First-principles data

compound  system  method  remark  result
compacted amorphous SiO2  reaction Si-O + H2O → Si-OH + H-O of one molecule with one Si-O bond, at one 1.62 Å bond picked for a low transition state, with the attacked Si bonded to 4 O, and the leaving O to 2 Si at an angle of 138° to the bond  r2SCAN+rVV10  this method missed its lab check on reaction energies; the glass is a bond-switching model  net reaction energy E_rxn (reference: molecule in vacuum and empty glass matrix, negative values favorable) -0.78 eV
β-Si3N4(0001) surface with 6.0 NH2 and 6.0 NH groups per nm²  etch step (*N)2(*NH)SiF + SF4(g) → (*N)2SiF2 + *NH(SF3) (SF4 breaking the Si-N back bond (to *NH)), 1.50 nm² cell  ωB97M-V//r2SCAN+rVV10  not checked against measurements  reaction energy ΔE_r from the isolated reactants to the product 3.24 eV